rVV10 gives Ta2PTe7I2 [P1] (close pair) a pair binding energy (negative = bound) of -0.438 eV. r2SCAN+D3(BJ) predicts that neutral interstitial cadmium (Cd$_{\mathrm{i}}$) in Cd$_4$OF$_6$ [P4$_2$/nmc] (relative to the pure elements, supercell of 44 atoms) has an energy of formation of 2.15 eV. GGA-PBEsol predicts that CaMgSn$_2$O$_6$ [R3] has an atomic volume of 12.3 A^3/atom. HSE predicts that Ge substituting for Sb in AuSnSb [P213] (1 in 8) has a N(E) within ~0.4 eV of E$_F$ of 0.328 states/eV per atom. MS1 gives NaFeGe$_2$O$_6$ pyroxene (001) (7.9 Å thin film) (remark: not the ground state) an electron affinity χ of 6.30 eV. DFT-LDA gives ordered In$_{0.6}$Ga$_{0.4}$P$_{0.2}$Sb$_{0.8}$ (010) [Imm2] (8.8 Å thin film) (remark: doubtful: it includes the strain energy of another functional's geometry) a surface energy γ of 0.60 J m⁻². WC predicts that MgCdZn$_4$O$_6$ [C2/m] has an electron band mass of 0.19 mₑ. HSE predicts that Mg$_2$Al$_3$B$_{10}$ [P6/mmm] has a c$_{33}$ of 433.2 GPa, a c$_{44}$ of 38.85 GPa and a Poisson's ratio from the Hill-averaged bulk and shear moduli of 0.225. DFT-LDA predicts that Sc$_3$AgAl$_3$Ge$_2$ [P$\bar{6}$2m] (remark: doubtful: it includes the strain energy of another functional's geometry) has a ΔH$_f$ of -0.64 eV/atom. HSE predicts that Mg$_5$PdAg$_4$ [P4/mmm] (remark: doubtful: it includes the strain energy of another functional's geometry) has a ΔH$_f$ of -0.36 eV/atom. MACE-MPA-0 (machine-learned potential) gives ZnSb$_2$ [P2$_1$/c] a ΔH$_f$ of -0.05 eV/atom. DFT-LDA predicts that cubic Mg$_2$Ge (110) (6.7 Å thin film) (remark: doubtful: the k-points may have missed a band edge, or a crossing of bands) has an electron affinity χ of 4.24 eV. DFT-LDA gives ordered RbMo₀.₅W₀.₅Cl₆ [R3̄m, no. 166] a net spin moment of 0.12 μB/atom. TM gives ZrTiCu [P4/nmm] a theoretical electronic band gap of 0.00 eV. HSE predicts that the (001) surface of BiF2Cl [Cmcm] (7.2 Å film) has a theoretical electronic band gap of 4.60 eV. r2SCAN+rVV10 gives ScPb$_2$BiO$_6$ (010) [P2$_1$/c] (8.8 Å thin film) a VBM depth below vacuum of 5.90 eV. r²SCAN gives IrCoGe$_4$ [P4/mmm] a N(E) within ~0.2 eV of E$_F$ of 0.380 states/eV per atom. N12 gives ordered Mg$_{0.5}$Zn$_{0.5}$SiO$_3$ [C2/c] a theoretical lowest direct bandgap of 4.620 eV. HSE predicts that the (110) surface of Tl5BiSe4 [C2/m] (8.3 Å film) has a surface energy γ of 0.17 J m⁻². GGA-PBEsol predicts that KAgInCl$_6$ (100) [C2] (6.9 Å thin film) has a N(E) within ~0.2 eV of E$_F$ of 0.602 states/eV per atom. r²SCAN predicts that an iridium atom occupying a copper lattice site (Ir$_{\mathrm{Cu}}$) in Ti$_4$Cu$_2$O [Fd$\bar{3}$m] (on 1 of 8 sublattice sites) has an energy of substitution of -1.51 eV. r²SCAN gives the (100) surface of SrAuZn2Sn [I4mm] (8.9 Å film) a mean nearest-neighbour distance of 2.716 Å, a film thickness t from the outermost nuclear positions of 6.703 Å and a shortest interatomic distance of 2.553 Å. GGA-PBEsol predicts that an arsenic atom occupying a germanium lattice site (As$_{\mathrm{Ge}}$) (site 5 of 6) in ordered Sn$_{0.3125}$Ge$_{0.375}$Si$_{0.3125}$ [P1] (on 1 of 12 sublattice sites) has a theoretical occupied-unoccupied gap of 0.000 eV. r2SCAN+D4 predicts that BeCd$_3$S$_2$Te$_2$ (11$\bar{2}$0) [R3m] (10.5 Å thin film) (remark: doubtful: it includes the strain energy of another functional's geometry) has a surface energy γ of 0.36 J m⁻².